Computed values

According to the study of adsorption in HSE06+D4 (starting from r2SCAN's structures), the ZnSc2Se4 spinel (111) surface (slab: large) has a CO adsorption energy (HSE06+D4) of -0.80 eV.
According to DFT (r2SCAN), NaSr4SnSe4 (P-4) has a formation energy from the elements of -1.91 eV per atom.
According to DFT (r2SCAN), Cu2MgHfO4 (P2/m) has a formation energy from the elements of -2.30 eV per atom.
At the hybrid DFT (HSE06) level, Pb15TiO17 (Pmm2) shows a calculated bandgap of 1.93 eV.